DFT results

Q: What does r²SCAN+rVV10 give for a shorted metal-ferroelectric-metal structure of Pca2_1 Hf0.5Zr0.5O2(001) with N-terminated TiN(111) as top and bottom electrodes (8 cation planes thick, ordered alloy, rock-salt TiN strained to fit the film, abrupt single-domain model, polarization counted from cubic fluorite, with 1 O removed for each outermost cation at its top interface, polarized away from the top interface, at the interface that the polarization points away from) (remark: not checked against measurements)?
A: The number of contacts per unit area between film Zr and electrode Ti atoms is 13.9 per nm², the smallest interatomic separation between film-side Zr and electrode-side Ti is 3.05 Å, the average Zr(film)–Ti(electrode) contact distance is 3.47 Å, the number of contacts per unit area between film Hf and electrode Ti atoms is 13.9 per nm², the smallest interatomic separation between film-side Hf and electrode-side Ti is 3.05 Å and the average Hf(film)–Ti(electrode) contact distance is 3.47 Å.